[DFT-PBEsol] tetragonal intermetallic RuPt4Cu2Al [P4/mmm, #123], neutral Al on the Cu site (next to 4 Al and 8 Pt), 32-atom supercell, elemental reference states: energy of formation = -1.61 eV
[DFT-PBEsol] tetragonal MgSc2ZrO (magnesium scandium zirconium oxide) [P4/mmm, #123], neutral Zr monovacancy, 40-atom supercell, elemental reference states: energy of formation = 1.62 eV
[r²SCAN+rVV10] orthorhombic NbWTi2O8 (niobium tungsten titanium oxide) [Cmm2, #35], neutral Nb on the Ti site (site 2 of 2), 24-atom supercell, elemental reference states: energy of formation = 1.44 eV
[PET-OMat-S (machine-learned potential)] NaFeAlH6 [P312], neutral Fe vacancy, 72-atom cell, from the pure elements: energy of formation = 1.80 eV